Calculated properties

With a calculation of effective masses (r2SCAN on HSE06's structure, without spin-orbit coupling), we obtain for Li2GaBS4 (space group Pc) a magnitude of the exchange splitting of the conduction band edge of 0.00 eV, an energy separation to the next conduction band at the CBM of 0.28 eV, a minimum splitting between the top two valence bands near the VBM of 0.07 eV, a hole effective mass in the lightest direction of 0.44 m_0, a highest hole effective mass in any crystal direction of 2.51 m_0 and an abs(Ev↑ − Ev↓) of 0.00 eV. With DFT (r2SCAN), we obtain for hexagonal Mg₂W₃N₅ (space group P-6m2) an incompressibility of 296 GPa. With hybrid DFT (HSE06), we obtain for orthorhombic Li₂MgSiTe₄ (space group Pmn2₁) a computed direct band gap of 2.44 eV, a computed SOC-corrected band gap of 2.08 eV, a ρ_calc of 3.93 g/cc and an energy relative to competing phases of 3 meV atom⁻¹. With DFT (r2SCAN), we obtain for the (10-1) surface of Li3SrCaPN4 (space group P21) a surface energy σ of 0.87 J m⁻². Calculations on monoclinic Li₅Hf₁₃N₁₆ (space group P2/m) with DFT (r2SCAN) yield an average volume per atom of 11.0 A^3/atom. With an independent-particle absorption spectrum (r2SCAN, shifted to HSE06's gap), we obtain for tetragonal Ca₂CuAlO₃S (space group P4/nmm) (gap: HSE06, wavelength: 589, thickness: 500) a computed absorption onset offset E_onset − Eg of 0.03 eV, a RI at 589 nm of 2.21 and a 589 nm birefringence of 0.040. Calculations on Li3Cd2SbO6 (space group C2/m) with DFT (r2SCAN) yield an energy relative to competing phases of 26 meV atom⁻¹. With a search for hops corrected in HSE06 (with a learned potential, which alone relaxed some or all structures), we obtain for MoPt2-type VNi₂ (ion: Ni, by: vacancy, directions: 1) a HSE06 migration energy for vacancy-mediated Ni diffusion along the most favorable pathway of 1.11 eV.